{"formula": "clean (111) face of CoSi2 exposing a Si-Co-Si triple layer", "case": "reaction [C6H5N]H* + MoO2Cl2 → [C6H5N]MoOCl2(OH)* at a full inhibitor layer of aniline (bound by aniline → C6H6N* + H*; 3.6 per nm²), 1.10 nm² supercell", "xc": "r²SCAN+rVV10", "remark": "an unconfirmed saddle", "reacting H-O distance at the transition state [Å]": 1.17, "reacting Mo-N distance at the transition state [Å]": 2.40, "reacting N-H distance at the transition state [Å]": 1.34}
{"formula": "(2×2)-O/Ru(0001) with 1/4 ML of O at hcp sites", "case": "reaction Ru(EtCp)2 → C14H17Ru* + H* (by C-H scission, with the H going to the surface's O; Ru(EtCp)2 = bis(ethylcyclopentadienyl)ruthenium) at a full inhibitor layer of aniline (bound by aniline → C6H6N* + ½ H2; 4.0 per nm²), less one molecule per cell,, 1.76 nm² supercell", "xc": "r²SCAN+rVV10", "remark": "an unconfirmed saddle", "reacting H-O distance at the transition state [Å]": 1.86, "reacting C-H distance at the transition state [Å]": 2.11, "reacting C-Ru distance at the transition state [Å]": 2.14}
{"formula": "dehydrated amorphous SiO2 with 1.4 free OH groups per nm² and strained, exposed Si atoms", "case": "reaction Ru(EtCp)2 → RuC14H17* + H* (Ru(EtCp)2 = bis(ethylcyclopentadienyl)ruthenium) at a full inhibitor layer of aniline (bound by aniline → C6H6N* + H*; 1.4 per nm²), less one molecule per cell,, 1.45 nm² supercell", "xc": "r²SCAN+rVV10", "remark": "an unconfirmed saddle; one patch of a glass that a learned potential made; the slab has a lower form", "reacting H-O distance at the transition state [Å]": 2.20, "reacting C-Si distance at the transition state [Å]": 1.92, "reacting O-Si distance at the transition state [Å]": 2.46, "reacting C-H distance at the transition state [Å]": 1.11}